Calculated properties

thortveitite-type Sc2Ge2O7, selenium interstitial defect by r2SCAN (remark: with the framework broken) -> binding energy of a single interstitial Se atom -3.71 eV
orthorhombic InGaN2 in Pmc21, No. 26, selenium interstitial defect by r2SCAN -> binding energy of a single interstitial Se atom -4.13 eV, relaxation volume of one Se interstitial 24.7 Å^3, change in total magnetic moment of the cell on adding one Se atom 0.00 μB
scheelite-type YVO4, selenium interstitial defect by r2SCAN (remark: with the framework broken) -> binding energy of a single interstitial Se atom -5.79 eV